Simulation summary

With PBEsol+DMFT, we obtain for P substituting for O (4-fold site) in BaNb4O6 in Cmmm (1 in 18) a largest long-lived d-shell local moment in the paramagnetic state of 0.181 Bohr magnetons and a largest unscreened (instantaneous) d-shell local moment of 1.613 Bohr magnetons.